First-principles data

- TiSi2 (space group Fddd), Hf migration by the vacancy mechanism, on Ti's site, paired with a vacancy of Ti, axes a < b < c: optB86b-vdW on r2SCAN geometries (remark: not checked against measurements; an upper bound; activation energies built on it missed their lab check) migration barrier Em (∥ [011]) 3.83 eV, upper-bound activation energy for migration in three dimensions 4.31 eV, highest saddle-point energy for solute jumps, relative to the most stable solute–vacancy pair 3.72 eV
- gaseous Rh(N2), name: (dinitrogen)rhodium: ωB97M-V//ωB97X-D3(BJ) (remark: spin-contaminated) negative-ion energy change on relaxing from the neutral's geometry -0.13 eV
- an isolated pair of neutral C and Ar atoms, lowest electronic state found, head-on collision, by centre-of-mass energy: scalar-relativistic MP2 (remark: not checked against measurements) internuclear separation at closest approach for E = 1000 eV 0.3134 angstrom, internuclear separation at closest approach for E = 3000 eV 0.1839 angstrom
- CH4/Ru(0001): RPBE//rev-vdW-DF2 (remark: the same calculation in rev-vdW-DF2 missed its lab check) binding energy to the surface (negative if bound) 0.11 eV
- β-Ga2O3, B(O), Wyckoff position 4i, 3-fold coordinated by Ga, average bond length 1.91 Å: HSE06 (remark: this charge state isn't settled) nearest-neighbor B-O distance (charge state +5) 1.47 angstrom, B off-site displacement, q = +5 3.44 angstrom, nearest-neighbor B-O distance (charge state +3) 1.46 angstrom, B off-site displacement, q = +3 1.79 angstrom, nearest-neighbor B-O distance (charge state +1) 1.54 angstrom, B off-site displacement, q = +1 1.71 angstrom
- SiI2OC(CH3)(CHC(CH3)(O)) adsorbed on Si-terminated MnP-type RhSi(011) (axes b < a < c): rev-vdW-DF2 (remark: this method missed its lab check) formation energy relative to CH4(g), H2O(g), SiH4(g), HI(g) and H2(g) 0.07 eV
- Rh (space group Fm-3m), free-standing 1.76 nm thick (111) film, 8 atomic layers, with 8 O atoms/nm² adsorbed in an ordered layer on the top face, 300 K, current along [10-1], by projection on atomic spheres: r2SCAN (remark: magnetic here, unlike the bulk, perhaps spuriously; functionals differ widely on its moments) ballistic conductance projected onto the O adsorbate, normalized to the total 0.7 %, fraction of the ballistic conductance carried by layer 1 from the top 10.9 %, fraction of the ballistic conductance carried by layer 2 from the top 12.8 %, fraction of the ballistic conductance carried by layer 3 from the top 12.4 %, fraction of the ballistic conductance carried by layer 4 from the top 12.4 %, fraction of the ballistic conductance carried by layer 5 from the top 12.3 %
- appearance of H⁺ from gaseous AsH3 under electron impact (co-products: AsH2 + 2 e⁻): B2GP-PLYP-D3(BJ)//ωB97X-D3(BJ) (remark: this method's mean absolute error is over its lab check's limit) thermodynamic energy threshold E_thr at 0 K 16.61 eV
- AlSb, P(Al), 1 × 10²⁰ neutral defects per cubic centimeter: HSE06 (partly with r2SCAN force constants) + T-matrix and Boltzmann transport (remark: the same calculation in r2SCAN missed its lab check; from a small supercell, whose images affect the defect strongly) lattice thermal conductivity κL at 300 K in the mass-only approximation for defect scattering 68.1 W/(m·K), κL (300 K, defect IFC perturbation only) 18.4 W/(m·K)
- transition state in the aqueous cleavage of the Ge-H bond of GeH(GeH3)(OH)-H (a cluster model of germanium) by HF, 3 further explicit waters, etchant at 1 mol/L, direct path with no adduct; at this point: Ge-F forms, Ge-H breaks and 4 H transfers: ωB97M-V/SMD//B3LYP-D4 Ge(central)–H(leaving) Wiberg index 0.40, intrinsic atomic orbital (IAO) charge on the Ge center 0.94 e, IAO charge on the leaving H -0.25 e, Wiberg bond index (WBI) for the incipient Ge–F bond 0.42
- Pca2₁ ZrO2 with Sc on 6.25% and Mo on 3.12% of the cation sites, no applied stress, one SQS realization with cell contents Zr29Sc2MoO64: r2SCAN+rVV10 unit-cell volume per cation site 33.75 Å³, average anion off-centring along the polar direction, relative to the fluorite sites 0.281 angstrom
- hydroxylated α-Al2O3(0001), with 15.3 bridging OH per nm², band of the rock of CH3 bonded to Si (mixed with the antisymmetric Si-C stretch of CH3 bonded to Si; the lower in wavenumber of 2 such; one mode per cell) at the reacting site after the step O-H* + SiMe2(NMe2)2 → O-SiMe2(NMe2)* + HNMe2, 1.4 nm² cell: r2SCAN+rVV10 (remark: such values missed their lab check in r2SCAN+rVV10; the product may have lower forms) ν̃_harm 666 cm⁻¹, harmonic wavenumber after deuteration (H → D) 534 cm⁻¹
- Mo(CH2CHCHCH2)/Mo(110): rev-vdW-DF2 net Bader charge of the adsorbate -1.11 e, ΔΦ_ads at an area of 1.12 nm² per adsorbate -0.79 eV, highest-frequency harmonic mode of the adsorbate 3052 cm⁻¹
- elementary step SiCl2I2* → SiCl2I* + I* on the Ru/Si-terminated (110) surface of RuSi in the CsCl structure type: RPBE//rev-vdW-DF2 (remark: it probably has a faster way to split) transition-state energy referenced to the vapour-phase reactant 0.38 eV
- monoclinic P21/c Hf0.5Zr0.5O2 doped with 18.8% Ti on the cation sites, no applied stress, one SQS realization with cell contents Hf13Zr13Ti6O64: r2SCAN+rVV10 one third of the trace of the static dielectric tensor at fixed strain 21.5, ε_min^S (static, smallest principal value) 16.6, intermediate principal component of the static permittivity tensor (clamped) 22.4, greatest principal value of the static relative permittivity tensor at zero strain change 25.4
- low-density amorphous structure of InGaZnO4 at 5.24 grams per cubic centimetre, Zn atom (bonded to 4 O; to 5 O without the defect; 2.55 Å from the defect) at an O vacancy holding one H (charge -1; as H on metal; the missing O was bonded to 2 In and 1 Zn; nearest metals In at 1.6 Å, In at 1.8 Å, Zn at 2.2 Å, Zn at 2.6 Å and In at 3.4 Å): r2SCAN (remark: not checked against measurements; a learned potential made the glass; metals trap two of the electrons, and in HSE06 such forms are almost never as stable as charge +1; without the cell's charged background, about 0.2 eV higher per unit of positive charge; with the core hole its sign may differ) initial-state ΔBE(Zn 1s) vs. the Zn mean in the defect-free film -0.14 eV, ΔEB(Zn 1s, initial state) with respect to the same site in the defect-free cell 0.41 eV
- reaction 2 Ru(acac)2(CO)2(g) + 9 SiH2Cl2(g) → Ru2Si3(s) + 6 SiCl2(g) + 6 C2H2(g) + 12 CO(g) + 14 H2(g) + 6 HCl(g), acac: acetylacetonate: ωB97M-V with measured sublimation enthalpies and rev-vdW-DF2's formation energy of the solid (remark: this method missed its lab check) reaction enthalpy ΔH at T = 298 K 33.64 eV
- otherwise H-covered Si(001)-2×1 with rebonded SB steps, reaction SiH3CH3(g) → SiH3* + CH3* (dissociative adsorption) at two neighbouring rebonded atoms at a step's foot (bare Si and bare Si), 4.73 nm² cell: transition-state theory on rev-vdW-DF2//r2SCAN+rVV10 (remark: r2SCAN+rVV10 missed its lab check on barriers) log10(k/s⁻¹) from the adsorbed state at 800 °C 6.9
- 2H-WSe2 (space group P63/mmc, #194), Er(W): HSE06 (remark: the carriers may be the host's own; not checked against measurements; 4f levels left out) (0/-) charge transition level above the VBM 0.42 eV, (0/-) charge transition level below the CBM 1.10 eV, (-/2-) charge transition level above the VBM 0.84 eV, (-/2-) charge transition level below the CBM 0.67 eV
- HCl on the bare (11-20) face of 4H-SiC, molecularly adsorbed at 0.93 per nm²: r2SCAN+rVV10 (remark: at best metastable, as a reacted form is lower in r2SCAN+rVV10) shortest bond length between an Cl atom of the adsorbate and an Si atom of the surface 2.49 angstrom, largest Cl-H bond length change upon adsorption 0.016 angstrom
- isolated neutral S–Mo atom pair, unrestricted formalism, lowest electronic state obtained: scalar-relativistic PBE0 (remark: unlike r2SCAN's) N↑ − N↓ at 1.4 Å separation 2, N↑ − N↓ at 1.5 Å separation 2, N↑ − N↓ at 1.6 Å separation 2
- gas-phase reaction Si(OtBu)4 + NH3 → Si(NH2)(OtBu)3 + tBuOH: PBE0-D3(BJ) magnitude of the imaginary frequency at the transition state 916 cm⁻¹, transition-state N-H bond length (bond being broken) 1.180 angstrom, transition-state Si-O bond length (bond being broken) 2.068 angstrom, forming O-H bond length in the transition state 1.301 angstrom, forming Si-N bond length in the transition state 1.872 angstrom
- an extra Ir atom in amorphous Ru50Zr50, relaxed from the largest voids, mean over sites: RPBE on r2SCAN geometries (remark: the same calculation in r2SCAN missed its lab check; a learned potential made the glass; single hops understate the barrier to diffusion) activation energy of the lowest-barrier elementary jump 1.06 eV
- amorphous GaZnO_x (Ga/Zn = 1/5), O atom (neighbours Zn at 1.90 Å (which has 4 O), Zn at 1.94 Å (3 O), Zn at 2.01 Å (4 O), Zn at 2.06 Å (3 O); 2.82 Å from the defect) at an O vacancy (charge 0; the missing O was bonded to 4 Zn; nearest metals Zn at 1.5 Å, Zn at 1.7 Å, Zn at 2.0 Å, Zn at 2.1 Å and Zn at 2.8 Å): LAK ΔSCF on r2SCAN geometries (remark: not checked against measurements; a learned potential made the glass) EB(O 1s) − ⟨EB(O 1s, defect-free film)⟩ -0.26 eV
- isolated neutral As–W atom pair, lowest state found, classical two-body scattering using the repulsive portion of V(R), COM collision energy: scalar-relativistic r2SCAN (remark: not checked against measurements) σMT(E = 100 eV) 4.71 Å², σMT(E = 300 eV) 3.01 Å², σMT(E = 1000 eV) 1.69 Å², σMT(E = 3000 eV) 0.953 Å²
- single V atom on freestanding pristine monolayer PtS2 in the 1T phase, saddle-point geometry for through-sheet diffusion: r2SCAN+rVV10 sheet distortion energy (E_dist) 5.97 eV
- amorphous Al2O3 on amorphous InGaZnO4, O vacancy with added N (charge +2; spin moment 1 μB; 2.5 Å into the amorphous Al2O3 from the interface; nearest its centre are N at 0.0 Å, O at 1.3 Å and Al at 1.9 Å) in a stack: PBEsol on HSE06 geometries (remark: atoms' shifts narrowly missed their lab check; one small model of the interface; includes a wider rearrangement of the stack; atoms move off their sites) initial-state Al 2p XPS shift produced by the defect at a single atomic site 3.3 Å from its center 0.75 eV, initial-state Al 2p XPS shift produced by the defect at a single atomic site 3.5 Å from its center 0.41 eV, initial-state O 1s XPS shift produced by the defect at a single atomic site 3.6 Å from its center 0.11 eV
- tetragonal Ti2N (space group P42/mnm, #136), oxygen trapped by the nitrogen vacancy: PBEsol on rescaled r2SCAN geometries (remark: not checked against measurements) log10 of the vacancy concentration per host atom required to trap 50% of the O at 100 °C -25.0, log10 of the vacancy concentration per host atom required to trap 50% of the O at 400 °C -13.9, log10 of the vacancy concentration per host atom required to trap 50% of the O at 800 °C -8.7
- O-transfer step from adsorbed OBO to the Ir(111) surface, OBO* → BO* + O*: RPBE//rev-vdW-DF2 (remark: not checked against measurements) reaction energy for separately adsorbed reactants and products 0.55 eV
- Al0.67Sc0.33N:La (16.7 cat%), layered hexagonal structure with the layers fixed flat, epitaxially strained to the (0001) plane of the wurtzite phase at -3% biaxial strain, single Al24Sc16La8N48 SQS: r2SCAN+rVV10 effective number of nearest neighbors of Al 3.5, average bond length lav of Al 1.848 angstrom, effective number of nearest neighbors of Sc 4.0, average bond length lav of Sc 2.072 angstrom, effective number of nearest neighbors of La 3.5, average bond length lav of La 2.322 angstrom
- the gas-phase protolysis TaCl5 + (CH3)2NNH2 → Ta(CH3N(CH3)NH)Cl4 + HCl: ωB97X-D3(BJ) length of the new tantalum–nitrogen bond in the first reaction product 1.93 angstrom, first-product Mayer bond order for the newly created Ta–N bond 1.64, Ta Hirshfeld charge (first product) 0.61 e, r(H–Cl) for the bond formed in the second product 1.28 angstrom, Mayer bond order of the second product's new hydrogen–chlorine bond 0.99
- amorphous InGaO_x (In/Ga = 1/5), Ga atom (bonded to 5 O; to 4 O without the defect; 2.63 Å from the defect) at interstitial H (charge -1; as a hydroxyl; nearest metals Ga at 2.6 Å, Ga at 2.6 Å, In at 2.8 Å, Ga at 3.1 Å and Ga at 3.1 Å): HSE06 on r2SCAN geometries (remark: such values missed their lab check; a learned potential made the glass; metals trap two of the electrons, and in HSE06 such forms are almost never as stable as charge +1) quadrupole interaction constant C_Q of the ⁷¹Ga nucleus -19.9 MHz